Computed values

Within SG4, Ba2 Pd1 Sr1 (Immm) is found to have a N(E) within ~0.2 eV of EF of 0.637 states/eV per atom.

ordered Mg0.8Zn0.2Rh (P4/mmm) was studied in MS-PBEl, where its N(E) within ~0.2 eV of EF equals 0.530 states/eV per atom.

Within r²SCAN+D3(BJ), a two-dimensional structure of Nb1 Se4 Sn1 (C2/m) (2L) is found to have a N(E) within ~0.2 eV of EF of 0.431 states/eV per atom.

a (100)-oriented Nb1 Ru3 surface (I4/mmm) (3.8 Å thick film) was studied in HSE, where its N(E) within ~0.2 eV of EF equals 1.081 states/eV per atom.

a (100)-oriented Ga2 Mo2 Ti1 surface (P4/mbm) (13.3 Å thick film) was studied in DFT-LDA, where its N(E) within ~0.2 eV of EF equals 0.734 states/eV per atom.

Within r²SCAN, a (010)-oriented Pt1 Sr2 Zn1 surface (Amm2) (8.9 Å thick film) (remark: doubtful) is found to have a N(E) within ~0.2 eV of EF of 0.458 states/eV per atom.

The (101) surface of VFe2Pt3 (P4/mmm) (10.5 Å film) was studied in r²SCAN (remark: doubtful), where its N(E) within ~0.2 eV of EF equals 0.669 states/eV per atom, its spin polarization near EF equals -15.40 % and its maximum spin magnetic moment on a single atom equals 3.422 Bohr magnetons.

a (10-10)-oriented Cu4 Ge2 Ti3 surface (P-62m) (21.2 Å thick film) was studied in r²SCAN, where its N(E) within ~0.2 eV of EF equals 0.517 states/eV per atom.